Computed values

* Er₂ScIn₃Te₆ in No. 12: HSE06 (remark: 4f levels left out) computed electronic band gap 0.00 eV
* Mg₂Pt₉Ge in No. 123: HSE06 computed electronic band gap 0.00 eV
* KNa₂CuF₈ in No. 2: HSE06 computed electronic band gap 1.98 eV
* C₅H₃NOS in No. 14: HSE06 computed electronic band gap 3.55 eV